Calculated properties

ωB97M-V//r2SCAN+rVV10 gives the etch step (*O)2SiF2 + ClF3(g) → (*O)SiF3 + *OClF2 (ClF3 breaking the Si-O back bond) on α-quartz SiO2(0001) with 9.7 F per nm² (A = 1.44 nm² per surface cell) (remark: r2SCAN+rVV10 missed its lab check on barriers; a lower path may exist) a ΔE‡ relative to the adsorbed state of 1.42 eV, a TS energy relative to separated reactants of 1.15 eV and an overall energy barrier (largest energy rise from any state to any later state) of 1.42 eV.
r2SCAN+rVV10 gives the reaction AlCl3(g) → AlCl2* + Cl* (dissociative adsorption) at the two atoms of one dimer (bare Si and bare Si) on otherwise saturated Cl/Si(001)-(2×1) surface (lateral cell size 2.36 nm²) (remark: this method missed its lab check on barriers) a transition-state energy above the adsorbed reactants of 0.13 eV, an E<sub>TS</sub> relative to the separated reactants of -1.85 eV and a reverse activation energy of 0.12 eV.